Simulation summary

[r2SCAN] AuO2 in P42/mnm: average DOS within approximately ±0.2 eV of the Fermi level = 0.277 states/eV per atom, ΔE (vs. Fd-3m phase) = -234.8 meV per atom
[r2SCAN] SnSi5 in P3m1: ΔE_f = 0.1 eV/atom
[PBEsol] AuSbSn2 in P-3m1 (remark: doubtful): mean carrier speed at the Fermi energy = 9.673 10⁵ m/s
[PBEsol] In2Ga3AsN4 in P1, no. 1, +2.4% axial strain in the [001] direction: volume per atom = 15 A^3/atom